We ran r²SCAN on ZrCu2Se2S in C2/m, No. 12 and found that its effective mass of electrons along the crystallographic b axis is 0.45 m₀, its electron mass 6° off the [101] direction is 1.2 m₀ and its electron effective mass along a direction 20° from [001] is 3.0 m₀.
We ran r²SCAN on Ti4Ag2O9 in C2/m, No. 12 and found that its effective mass of electrons along the crystallographic b axis is 1.3 m₀ and its electron effective mass along a is 47 m₀.